DFT results

When NbB₂ in P6₃/mmc, no. 194 is calculated with MS2, the density of states within about 0.4 eV of the Fermi energy is 0.116 states/eV per atom.
We ran PBEsol on ZrCoGa in P6̄2m, no. 189 and found that its cell volume per atom is 15.1 A^3/atom.
We ran HSE06 on a S substitutional on C (next to 2 Hf, 3 Ta and 1 V) in HfTa₄VC₄ in P2/m, no. 10 (1 in 16) and found that its energy of substitution is 1.37 eV.
We ran PBEsol on a neutral missing Ir atom in Ru₄Ir in R3̄m, no. 166 (35-atom cell, Ru-rich) and found that its energy of formation is 2.97 eV.